zinc-blende SiGe (space group F-43m), interstitial Fe, an ordered alloy, charge 0, spin 1, about Td symmetry; PBEsol on HSE06 geometries; combined contribution of all iron atoms to the net spin magnetisation: 1.96 electrons; combined contribution of all germanium atoms to the net spin magnetisation: -0.09 electrons; combined contribution of all silicon atoms to the net spin magnetisation: 0.14 electrons
hydroxylated α-Al2O3(0001), with 15.3 bridging OH per nm², band of the symmetric Mo-F stretch of F bonded to Mo (mixed with the bend of OH bonded to two Al; one mode per cell) at the reacting site after the step O-H* + O-MoF5* → (O)2MoF4* + HF (earlier: MoF6 binds at O-H and loses F as HF), 1.4 nm² cell; r2SCAN+rVV10 (remark: not checked against measurements; the product may have lower forms; less sure, as it couples to atoms that were held); IR intensity per cell from the dynamic dipole normal to the surface: 47 km/mol
zinc-blende InP (space group F-43m), vacancy of P, in its lowest form at each charge; DD-r2SCAN; (3+/+) transition level above the valence band: 0.19 eV; shift per unit pressure of the (+3/+1) defect level measured from the valence band edge, ET − EV: -113 meV/GPa; ∂(E_CBM − ε(+3/+1))/∂P: 201 meV/GPa
the aqueous half-reaction [Sn(OH)3(H2O)3]⁺ + 2 e⁻ ⇌ [Sn(OH)3]⁻ + 3 H2O; PBE0-D3(BJ)/SMD//B3LYP-D4 with no outer waters and a literature proton hydration energy (remark: the same calculation in ωB97M-V/SMD missed its lab check; the method's mean absolute error on like measurements is 0.38 V); standard reduction potential vs. SHE: 0.06 V
dysprosium-doped HfO2, antipolar orthorhombic phase (Pbca), 12.5% of cation sites doped, 3.12% of oxygen sites vacant as compensation, fully relaxed, single Hf28Dy4O62 SQS; r2SCAN+rVV10; mean Bader net atomic charge on dysprosium: 2.20 e; mean Bader net atomic charge on hafnium: 2.72 e; mean Bader net atomic charge on oxygen: -1.37 e
hafnon (HfSiO4), Fe replacing Hf; DD-RSH-CAM (remark: this charge state isn't settled); d_min(Fe–O), q = 0: 1.99 Å; distance of the Fe atom from the lattice site, charge 0: 0.27 Å; d_min(Fe–O), q = -1: 2.08 Å; distance of the Fe atom from the lattice site, charge -1: 0.01 Å; d_min(Fe–O), q = -2: 2.15 Å; distance of the Fe atom from the lattice site, charge -2: 0.15 Å
GaN (space group P63mc), substitutional Y on the Ga site at the (0001) extrinsic stacking fault, in the q = 0 charge state; PBEsol on r2SCAN geometries (remark: not checked against measurements); ΔE_seg (site adjacent to the fault plane, nearest position, negative = segregation favored): 0.165 eV; minimum segregation energy among sites near the fault, negative if attractive: 0.020 eV
amorphous Si30B8O72 (borosilicate glass, 4 B : 15 Si), reaction B-O + HF → B-F + H-O of one molecule with one B-O bond, for cleavage of one typical 1.36 Å bond between the B under attack (bound to 3 O) and the departing O (bound to 1 B and 1 Si, bond angle 145°); transition-state theory on r2SCAN+rVV10 (remark: not checked against measurements; the glass is a bond-switching model; the attacked bond doesn't fully break; no tunnelling or back reaction); log₁₀(k0/s⁻¹) at 25 °C, with the zero-point term absorbed into the prefactor k0: 13.5; log10 of the rate constant in s⁻¹ from the pre-reaction complex at 400 °C: 4.5; log10 per-bond rate (s⁻¹, equilibrated with 1 bar of gas, 400 °C): 1.0; log₁₀(k0/s⁻¹) at 400 °C, with the zero-point term absorbed into the prefactor k0: 12.6; log10 of the rate constant in s⁻¹ from the pre-reaction complex at 900 °C: 7.7; log10 per-bond rate (s⁻¹, equilibrated with 1 bar of gas, 900 °C): 3.0
bare Ru(0001), ethanol adsorbed, 1.01 nm² cell; transition-state theory on rev-vdW-DF2//r2SCAN+rVV10 (remark: this method missed its lab check on desorption); Arrhenius activation energy Ea,des for desorption of the intact molecule, T = 250 °C: 0.74 eV; log10(k_des/s⁻¹) for molecular desorption at 150 °C: 7.6; log10(k_des/s⁻¹) for molecular desorption at 250 °C: 9.3; log10(k_des/s⁻¹) for molecular desorption at 350 °C: 10.5; log10(k_des/s⁻¹) for molecular desorption at 450 °C: 11.2
the reaction CH3CHCH2* → CH3CCH2* + H* on N-terminated ε-TaN(10-11); RPBE//rev-vdW-DF2; Ea from the adsorbed reactant: 0.67 eV; ETS − E(gas-phase reactant): -0.28 eV
Pd2PbBi (space group Cmc21), r2SCAN structure, axes b < a < c; r2SCAN with spin–orbit coupling; ρ₀λ product along a (constant mean free path approximation): 20.8 ×10⁻¹⁶ Ω m²; ρ₀λ product along b (constant mean free path approximation): 20.9 ×10⁻¹⁶ Ω m²; ρ₀λ product along c (constant mean free path approximation): 29.4 ×10⁻¹⁶ Ω m²; product of bulk resistivity and electron mean free path ρ0λ (constant λ, conductivity averaged over directions): 23.1 ×10⁻¹⁶ Ω m²
amorphous Si40C44H60 (SiC:H, [H] = 42 at.%), reaction Si-CH3 + HCl → Si-Cl + CH4 of one molecule with one Si-CH3 bond, at one 1.88 Å bond picked for a low transition state and as typical, with the attacked Si bonded to 4 C, and the leaving C to 3 H and 1 Si at angles of 106°, 108° and 120° to the bond; PBE0-D3(BJ) on r2SCAN+rVV10 geometries (remark: the same calculation in r2SCAN+rVV10 missed its lab check on reaction energies; the glass is a bond-switching model); ΔE_rxn (vs. free molecule + empty glass, by-product removed to the gas phase, negative = favourable): -1.26 eV